Computed values

SiC (polytype 3C, space group F-43m, dopant N, Si-site dopant occupancy 3.7%, concentration 1.8×10²¹ cm⁻³), periodic array of neutral dopants, at the undoped r2SCAN lattice, site symmetry 3m, no spin-orbit coupling
functional: TASK on r2SCAN geometries
remark: not checked against measurements
energy change from undoped to doped crystal for the lowest majority-spin sublevel of the conduction band minimum: -0.786 eV
spectral weight (lowest level of the split CB edge, majority spin): 11 %
shift ΔE of the second-lowest CBM-derived majority-spin level upon doping: 0.204 eV
spectral weight of the second-lowest level into which the conduction band edge splits (majority spin): 84 %

inward hopping of F atoms at the NiAl(110) surface with Al/Ni termination, 1.4 F atoms/nm², from its most stable site up to 2.15 Å deep to that 2.15 to 4.3 Å deep
functional: BEEF-vdW + harmonic transition-state theory on rescaled rev-vdW-DF2 geometries and vibrations
remark: not checked against measurements
base-10 logarithm of the rate constant in s⁻¹ at 200 °C: 7.7
base-10 logarithm of the rate constant in s⁻¹ at 300 °C: 8.5
base-10 logarithm of the rate constant in s⁻¹ at 400 °C: 9.1